MoBr4 on Mo(110) with 10.7 preadsorbed H atoms per nm² (supercell area of 1.12 nm²) was studied in optB88-vdW//rev-vdW-DF2 (remark: the same calculation in rev-vdW-DF2 missed its lab check on clean surfaces; it may split as it lands), where its E_ads (negative if bound) equals -4.84 eV. octafluorocyclobutane adsorbed on fluorinated bixbyite In2O3(111), with 3.4 bridging F per nm² (molecularly adsorbed at 0.56 per nm²) was studied in ωB97M-V//r2SCAN+rVV10 (remark: not checked against measurements), where its adsorption energy E_ads (negative = exothermic) equals -0.59 eV.